r²SCAN+rVV10 run on C16H18RuS2 (P-1) finished: 4d-projected electron count per Ru site in the occupied bands = 6.9, Ru 4d-band center vs. VBM (occupied states) = -2.27 eV, 2p-projected electron count per C site in the occupied bands = 3.1, 1s-projected electron count per H site in the occupied bands = 0.7, H 1s-band center vs. VBM (occupied states) = -6.31 eV, 3p-projected electron count per S site in the occupied bands = 4.3